Calculations on a free pair of neutral nitrogen and indium atoms (state: lowest found, energy reference: free atoms) with scalar-relativistic LDA (remark: not checked against measurements) yield a V(r = 0.45 Å) of 959.5 eV, a V(r = 0.5 Å) of 709.5 eV, a V(r = 0.6 Å) of 391.9 eV, a V(r = 0.7 Å) of 224.2 eV, a V(r = 0.8 Å) of 133.2 eV and a V(r = 0.9 Å) of 81.12 eV.
With RPBE ΔSCF on r²SCAN+rVV10 geometries, we obtain for a surface Cu atom (bonded to 9 Cu, and to Cl of the adsorbate; level with the adsorbate-free surface's top heavy atom; one of 4 alike) beside intact adsorbed MoCl5 on adsorbate-free Cu(111) (θ = 1.14 nm⁻²) (remark: its lab check passed, but had no case like this; may include a change of magnetic state) an EB(Cu 2p3/2) (EF = 0, calibrated to one experimental line) of 932.59 eV and a Cu 2p3/2 binding energy shift relative to the substrate peak of -0.22 eV.